DFT results

LDA predicts that trigonal ordered K0.5Na0.5CuSe (P-3m1, no. 164) has a C13 of 20.16 GPa, a C33 of 44.21 GPa, a C44 of 19.03 GPa, a ν (Hill average) of 0.261, a longitudinal sound velocity v_l (polycrystalline) of 4.192 km/s and an isotropic aggregate V_S of 2.384 km/s.
LDA gives rhombohedral ordered Ga0.5Al0.5P0.5Sb0.5 (R3m, no. 160) a C13 of 34.53 GPa, a C33 of 142.0 GPa, a C44 of 34.93 GPa, a ν (Hill average) of 0.256, a H_V (empirical estimate) of 6.117 GPa and a longitudinal sound velocity v_l (polycrystalline) of 5.323 km/s.
GGA-PBEsol gives tetragonal RuNiCu (I4mm, no. 107) a C13 of 193.3 GPa, a C33 of 274.9 GPa, a C44 of 138.2 GPa, a polarization-averaged intraband plasma energy of 5.524 eV, an intraband plasma frequency ω_p (E ∥ ab) of 5.905 eV and an unscreened plasma frequency along c of 4.669 eV.
GGA-PBEsol gives rhombohedral AlCdInO4 (R3m, no. 160) a C13 of 127.4 GPa, a C33 of 292.3 GPa, a C44 of 22.07 GPa, a ν (Hill average) of 0.392, a longitudinal sound velocity v_l (polycrystalline) of 5.868 km/s and an isotropic aggregate V_S of 2.469 km/s.
GGA-PBEsol predicts that trigonal ordered BeZnS1.25Se0.75 (P3m1, no. 156) has a C13 of 43.75 GPa, a C33 of 166.7 GPa, a C44 of 36.05 GPa, a ν (Hill average) of 0.278, a longitudinal sound velocity v_l (polycrystalline) of 5.771 km/s and an isotropic aggregate V_S of 3.199 km/s.
GGA-PBEsol predicts that HfNiGa (I4mm) has a C13 of 121.8 GPa, a C33 of 218.1 GPa, a C44 of 75.36 GPa, a polarization-averaged intraband plasma energy of 4.903 eV, an intraband plasma frequency ω_p (E ∥ ab) of 5.106 eV and an unscreened plasma frequency along c of 4.469 eV.
HSE06 gives trigonal PbVAsO6 (P312, no. 149) a C13 of 60.38 GPa, a C33 of 130.6 GPa, a C44 of 39.30 GPa, a ν (Hill average) of 0.325, a longitudinal sound velocity v_l (polycrystalline) of 5.392 km/s and an isotropic aggregate V_S of 2.748 km/s.
HISS gives rhombohedral MgBiO3 (R-3, no. 148) a C13 of 93.40 GPa, a C33 of 250.7 GPa, a C44 of 74.86 GPa, a ν (Hill average) of 0.277, a longitudinal sound velocity v_l (polycrystalline) of 5.992 km/s and an isotropic aggregate V_S of 3.326 km/s.
GGA-PBEsol predicts that Zr2MoAu (P4/mmm) has a C13 of 121.6 GPa, a C33 of 190.8 GPa, a C44 of 36.52 GPa, a polarization-averaged intraband plasma energy of 4.796 eV, an intraband plasma frequency ω_p (E ∥ ab) of 4.594 eV and an unscreened plasma frequency along c of 5.178 eV.
GGA-PBEsol gives rhombohedral HgZn2S3 (R3m, no. 160) a C13 of 49.68 GPa, a C33 of 134.8 GPa, a C44 of 22.59 GPa, a ν (Hill average) of 0.339, a longitudinal sound velocity v_l (polycrystalline) of 4.316 km/s and an isotropic aggregate V_S of 2.128 km/s.
GGA-PBEsol predicts that tetragonal ordered CdS0.4Se0.4Te0.2 (I-4m2, no. 119) has a C13 of 46.62 GPa, a C33 of 62.07 GPa, a C44 of 22.02 GPa, a ν (Hill average) of 0.365, a longitudinal sound velocity v_l (polycrystalline) of 3.681 km/s and an isotropic aggregate V_S of 1.697 km/s.
LDA gives hexagonal AsSeCl (P63mc, no. 186) a C13 of 16.17 GPa, a C33 of 39.02 GPa, a C44 of 13.22 GPa and a ν (Hill average) of 0.256.
GGA-PBEsol predicts that rhombohedral NaPCO (R-3, no. 148) has a C13 of 22.41 GPa, a C33 of 56.10 GPa, a C44 of 16.04 GPa, a ν (Hill average) of 0.363, a longitudinal sound velocity v_l (polycrystalline) of 4.872 km/s and an isotropic aggregate V_S of 2.256 km/s.
GGA-PBEsol gives rhombohedral ordered Mg0.25Cd0.25Zn0.5Te (R3m, no. 160) a C13 of 28.18 GPa, a C33 of 78.01 GPa, a C44 of 14.32 GPa, a ν (Hill average) of 0.327, a longitudinal sound velocity v_l (polycrystalline) of 3.544 km/s and an isotropic aggregate V_S of 1.798 km/s.
GGA-PBEsol gives rhombohedral LaNiZnGe (R3m, no. 160) a C13 of 58.33 GPa, a C33 of 105.3 GPa, a C44 of 29.52 GPa, a polarization-averaged intraband plasma energy of 4.065 eV, an intraband plasma frequency ω_p (E ∥ ab) of 4.343 eV and an unscreened plasma frequency along c of 3.443 eV.
GGA-PBEsol predicts that LaNiCuGa (R3m) has a C13 of 57.05 GPa, a C33 of 114.5 GPa, a C44 of 24.12 GPa, a ν (Hill average) of 0.330, a longitudinal sound velocity v_l (polycrystalline) of 4.220 km/s and an isotropic aggregate V_S of 2.127 km/s.
HSE06+D3(BJ) predicts that Na2PtI6 (R-3) has a C13 of 12.39 GPa, a C33 of 25.94 GPa, a C44 of 11.95 GPa and a ν (Hill average) of 0.281.
GGA-PBEsol predicts that Rb3CdH5 (I4/mcm) has a C13 of 10.68 GPa, a C33 of 31.47 GPa, a C44 of 12.97 GPa, a ν (Hill average) of 0.219, a longitudinal sound velocity v_l (polycrystalline) of 2.948 km/s and an isotropic aggregate V_S of 1.769 km/s.
HSE06 gives MgSc2Cu (P4/mmm) a C13 of 42.03 GPa, a C33 of 93.42 GPa, a C44 of 60.23 GPa, a ν (Hill average) of 0.234, a longitudinal sound velocity v_l (polycrystalline) of 5.734 km/s and an isotropic aggregate V_S of 3.377 km/s.
GGA-PBEsol predicts that trigonal Rb2AgIrCl6 (P-3m1, no. 164) has a C13 of 4.35 GPa, a C33 of 26.89 GPa, a C44 of 1.70 GPa, a ν (Hill average) of 0.328, a longitudinal sound velocity v_l (polycrystalline) of 2.163 km/s and an isotropic aggregate V_S of 1.095 km/s.
GGA-PBEsol predicts that tetragonal Co5Al4Ge (P4/mmm, no. 123) has a C13 of 150.3 GPa, a C33 of 266.0 GPa, a C44 of 121.9 GPa, a largest atomic spin magnetic moment of 0.551 μB, a ν (Hill average) of 0.283 and a longitudinal sound velocity v_l (polycrystalline) of 6.806 km/s.
GGA-PBEsol predicts that tetragonal VRu2Zn (P4/mmm, no. 123) has a C13 of 197.8 GPa, a C33 of 293.1 GPa, a C44 of 96.46 GPa, a polarization-averaged intraband plasma energy of 4.883 eV, an intraband plasma frequency ω_p (E ∥ ab) of 5.481 eV and an unscreened plasma frequency along c of 3.383 eV.
GGA-PBEsol predicts that tetragonal TiPtAu2 (P4/mmm, no. 123) has a C13 of 178.2 GPa, a C33 of 223.4 GPa, a C44 of 57.61 GPa, a polarization-averaged intraband plasma energy of 3.765 eV, a ν (Hill average) of 0.402 and a longitudinal sound velocity v_l (polycrystalline) of 3.889 km/s.
GGA-PBEsol gives rhombohedral HgBe2S2Se (R3m, no. 160) a C13 of 44.23 GPa, a C33 of 188.6 GPa, a C44 of 28.44 GPa, a ν (Hill average) of 0.295, a longitudinal sound velocity v_l (polycrystalline) of 4.638 km/s and an isotropic aggregate V_S of 2.500 km/s.